Simulation summary

Pd2PtHg5Te in P-4m2; r2SCAN+rVV10; net spin moment 0.00 Bohr magnetons per atom
LiMnAs in F-43m; r²SCAN; net spin moment 0.00 Bohr magnetons per atom
Ga2SnO3 in Pm; r2SCAN+rVV10; net spin moment 0.00 Bohr magnetons per atom
Fe2Ni2Ir in C2/m; r²SCAN; net spin moment 0.92 Bohr magnetons per atom
RbMoO2 in R-3m; r2SCAN+U; net spin moment 0.00 Bohr magnetons per atom
Ta3SiBi2 in C2; r2SCAN+rVV10; net spin moment 0.00 Bohr magnetons per atom
FeSc3O6 in P-6m2; r2SCAN+U; net spin moment 0.00 Bohr magnetons per atom
NiPdF4 in P2/c; r2SCAN+U; net spin moment 0.00 Bohr magnetons per atom
NaInSnO4 in Pmc21; HSE; net spin moment 0.00 Bohr magnetons per atom
Mn2VS3 in Immm; r2SCAN+rVV10; net spin moment 0.00 Bohr magnetons per atom
Bi2IrVTe6 in R3; r2SCAN+rVV10; net spin moment 0.20 Bohr magnetons per atom
titanium monosulphide in P-6m2; r²SCAN; net spin moment 0.00 Bohr magnetons per atom